DFT results

CsPb(BF4)Br2 (P-4m2)
functional: r2SCAN+rVV10 shifted to the HSE06 gap
refractive index at long wavelengths: 1.80
electronic permittivity: 3.23
refractive index at 589 nm: 1.86
birefringence at long wavelengths: 0.219
birefringence at 589 nm: 0.274
Abbe number: 17

monoclinic Tc2Gd5O12 (C2/m, #12)
functional: r2SCAN shifted to the HSE06 gap
refractive index at long wavelengths: 2.52
electronic permittivity: 6.37
refractive index at 589 nm: 2.19
birefringence at long wavelengths: 0.764
birefringence at 589 nm: 0.376
onset of direct absorption at 1 per μm: 1.28 eV

rhombohedral LiBiC2O6 (R-3, #148)
functional: r2SCAN shifted to the HSE06 gap + spin-orbit coupling
refractive index at long wavelengths: 1.96
electronic permittivity: 3.84
refractive index at 589 nm: 2.02
birefringence at long wavelengths: 0.247
birefringence at 589 nm: 0.271
Abbe number: 21

monoclinic La2OC2N4 (C2/c, #15)
functional: r2SCAN shifted to the HSE06 gap
refractive index at long wavelengths: 2.08
electronic permittivity: 4.33
refractive index at 589 nm: 2.13
birefringence at long wavelengths: 0.344
birefringence at 589 nm: 0.378
Abbe number: 29

Rb2KScH6 (Fm-3m)
functional: r2SCAN shifted to the HSE06 gap
refractive index at long wavelengths: 1.66
electronic permittivity: 2.75
refractive index at 589 nm: 1.70
Abbe number: 20
onset of direct absorption at 1 per μm: 4.28 eV
theoretical onset above band gap: 0.00 eV

monoclinic C4H10CaN2O10 (C2/c, #15)
functional: r2SCAN+rVV10 shifted to the HSE06 gap
refractive index at long wavelengths: 1.59
electronic permittivity: 2.54
refractive index at 589 nm: 1.61
birefringence at long wavelengths: 0.136
birefringence at 589 nm: 0.144
Abbe number: 53

tetragonal Zr3SiO8 (I-42m, #121)
functional: r2SCAN shifted to the HSE06 gap
refractive index at long wavelengths: 2.06
electronic permittivity: 4.23
refractive index at 589 nm: 2.09
birefringence at long wavelengths: 0.057
birefringence at 589 nm: 0.062
Abbe number: 45

monoclinic CeBr2Cl (P2_1/m, #11)
functional: r2SCAN+U shifted to the HSE06 gap
refractive index at long wavelengths: 1.88
electronic permittivity: 3.53
refractive index at 589 nm: 1.91
birefringence at long wavelengths: 0.061
birefringence at 589 nm: 0.066
Abbe number: 41

rhombohedral Mn2HgCs3Br9 (R3m, #160)
functional: r2SCAN+U+rVV10 shifted to the HSE06 gap
refractive index at long wavelengths: 1.93
electronic permittivity: 3.71
refractive index at 589 nm: 2.01
birefringence at long wavelengths: 0.007
birefringence at 589 nm: 0.022
onset of direct absorption at 1 per μm: 2.48 eV

tetragonal OsCs2Cl4F2 (I4/mmm, #139)
functional: r2SCAN+rVV10 shifted to the HSE06 gap
refractive index at long wavelengths: 1.74
electronic permittivity: 3.02
refractive index at 589 nm: 1.77
birefringence at long wavelengths: 0.097
birefringence at 589 nm: 0.109
onset of direct absorption at 1 per μm: 3.24 eV

Mg5GeBr12 (C2/m)
functional: r2SCAN+rVV10 shifted to the HSE06 gap
refractive index at long wavelengths: 1.95
electronic permittivity: 3.79
refractive index at 589 nm: 2.00
birefringence at long wavelengths: 0.046
birefringence at 589 nm: 0.052
Abbe number: 24

monoclinic C6H3FeN2O5 (C2/c, #15)
functional: r2SCAN+rVV10 shifted to the HSE06 gap
refractive index at long wavelengths: 1.86
electronic permittivity: 3.48
refractive index at 589 nm: 1.96
birefringence at long wavelengths: 0.280
birefringence at 589 nm: 0.283
onset of direct absorption at 1 per μm: 2.19 eV

monoclinic AgHgC2O6 (C2/c, #15)
functional: r2SCAN shifted to the HSE06 gap
refractive index at long wavelengths: 2.52
electronic permittivity: 6.37
refractive index at 589 nm: 1.81
birefringence at long wavelengths: 0.837
birefringence at 589 nm: 0.374
onset of direct absorption at 1 per μm: 1.35 eV

hexagonal RbAs4O6At (P6/mmm, #191)
functional: r2SCAN+rVV10 shifted to the HSE06 gap
refractive index at long wavelengths: 2.13
electronic permittivity: 4.52
refractive index at 589 nm: 2.22
birefringence at long wavelengths: 0.166
birefringence at 589 nm: 0.204
Abbe number: 15

C6H20I4N2O2Pb (P21/c)
functional: r2SCAN shifted to the HSE06 gap + spin-orbit coupling
refractive index at long wavelengths: 2.07
electronic permittivity: 4.27
refractive index at 589 nm: 2.40
birefringence at long wavelengths: 0.071
birefringence at 589 nm: 0.263
onset of direct absorption at 1 per μm: 1.67 eV

orthorhombic InOF (indium oxyfluoride) (Pmmn, #59)
functional: r2SCAN+rVV10 shifted to the HSE06 gap
refractive index at long wavelengths: 1.79
electronic permittivity: 3.22
refractive index at 589 nm: 1.83
birefringence at long wavelengths: 0.079
birefringence at 589 nm: 0.089
Abbe number: 30

SbF5 (C2/c)
functional: r2SCAN+rVV10 shifted to the HSE06 gap
refractive index at long wavelengths: 1.48
electronic permittivity: 2.18
refractive index at 589 nm: 1.48
birefringence at long wavelengths: 0.029
birefringence at 589 nm: 0.031
Abbe number: 72

orthorhombic Cu2Mo(NH3)4(CN)8 (Fdd2, #43)
functional: r2SCAN+rVV10 shifted to the HSE06 gap
refractive index at long wavelengths: 1.73
electronic permittivity: 3.01
refractive index at 589 nm: 1.77
birefringence at long wavelengths: 0.039
birefringence at 589 nm: 0.041
Abbe number: 24

monoclinic FeZnBiO5 (P2_1/c, #14)
functional: r2SCAN+U shifted to the HSE06 gap
refractive index at long wavelengths: 2.18
electronic permittivity: 4.74
refractive index at 589 nm: 2.41
birefringence at long wavelengths: 0.191
birefringence at 589 nm: 0.212
onset of direct absorption at 1 per μm: 1.93 eV

monoclinic MgNa4Si2Se6 (C2, #5)
functional: r2SCAN shifted to the HSE06 gap
refractive index at long wavelengths: 2.23
electronic permittivity: 4.96
refractive index at 589 nm: 2.34
birefringence at long wavelengths: 0.128
birefringence at 589 nm: 0.147
Abbe number: 15

kambaldaite (NaNi4(CO3)3(OH)3·3H2O)
functional: r2SCAN+U+rVV10 shifted to the HSE06 gap
refractive index at long wavelengths: 1.67
electronic permittivity: 2.79
refractive index at 589 nm: 1.69
birefringence at long wavelengths: 0.030
birefringence at 589 nm: 0.033
Abbe number: 50
measured: refractive index 1.65 (kambaldaite, at 589 nm, in the basal plane)

monoclinic ZnAl2S4 (zinc thioaluminate) (Pm, #6)
functional: r2SCAN shifted to the HSE06 gap
refractive index at long wavelengths: 2.20
electronic permittivity: 4.84
refractive index at 589 nm: 2.27
birefringence at long wavelengths: 0.063
birefringence at 589 nm: 0.074
Abbe number: 23

monoclinic KRb2Cs3F6 (C2/m, #12)
functional: r2SCAN shifted to the HSE06 gap
refractive index at long wavelengths: 1.48
electronic permittivity: 2.20
refractive index at 589 nm: 1.49
birefringence at long wavelengths: 0.003
birefringence at 589 nm: 0.003
Abbe number: 82

monoclinic V2FeCuO7 (C2, #5)
functional: r2SCAN+U shifted to the HSE06 gap
refractive index at long wavelengths: 2.72
electronic permittivity: 7.40
refractive index at 589 nm: 2.83
birefringence at long wavelengths: 0.619
birefringence at 589 nm: 0.848
onset of direct absorption at 1 per μm: 1.39 eV

monoclinic ThLi2K2Te4 (C2/m, #12)
functional: r2SCAN+rVV10 shifted to the HSE06 gap
refractive index at long wavelengths: 2.43
electronic permittivity: 5.91
refractive index at 589 nm: 2.78
birefringence at long wavelengths: 0.086
birefringence at 589 nm: 0.158
onset of direct absorption at 1 per μm: 2.16 eV

rhombohedral CuSr2O2Br (R-3m, #166)
functional: r2SCAN shifted to the HSE06 gap
refractive index at long wavelengths: 1.84
electronic permittivity: 3.37
refractive index at 589 nm: 1.88
birefringence at long wavelengths: 0.053
birefringence at 589 nm: 0.068
Abbe number: 24

CuGeO3 (P-1)
functional: r2SCAN shifted to the HSE06 gap
refractive index at long wavelengths: 1.88
electronic permittivity: 3.55
refractive index at 589 nm: 1.92
birefringence at long wavelengths: 0.148
birefringence at 589 nm: 0.168
Abbe number: 30
measured: CuGeO3 (Pmma): electronic permittivity 3 (along y, axis labelled y in source)

monoclinic TaSb3O8 (Pc, #7)
functional: r2SCAN shifted to the HSE06 gap
refractive index at long wavelengths: 2.18
electronic permittivity: 4.75
refractive index at 589 nm: 2.25
birefringence at long wavelengths: 0.108
birefringence at 589 nm: 0.125
Abbe number: 23

tetragonal CdHg2MgTe4 (I-42m, #121)
functional: r2SCAN+rVV10 shifted to the HSE06 gap
refractive index at long wavelengths: 2.89
electronic permittivity: 8.38
refractive index at 589 nm: 3.32
birefringence at long wavelengths: 0.022
birefringence at 589 nm: 0.037
onset of direct absorption at 1 per μm: 1.15 eV

Ba4Sm4Zn3PtO15 (P63mc)
functional: r2SCAN shifted to the HSE06 gap
refractive index at long wavelengths: 2.04
electronic permittivity: 4.18
refractive index at 589 nm: 2.09
birefringence at long wavelengths: 0.016
birefringence at 589 nm: 0.017
Abbe number: 32

trigonal Mo2ScNaO8 (P-3m1, #164)
functional: r2SCAN shifted to the HSE06 gap
refractive index at long wavelengths: 1.91
electronic permittivity: 3.66
refractive index at 589 nm: 1.96
birefringence at long wavelengths: 0.039
birefringence at 589 nm: 0.039
Abbe number: 28

monoclinic Tl2OHBr (P2_1/m, #11)
functional: r2SCAN+rVV10 shifted to the HSE06 gap
refractive index at long wavelengths: 2.34
electronic permittivity: 5.50
refractive index at 589 nm: 2.53
birefringence at long wavelengths: 0.101
birefringence at 589 nm: 0.142
onset of direct absorption at 1 per μm: 2.73 eV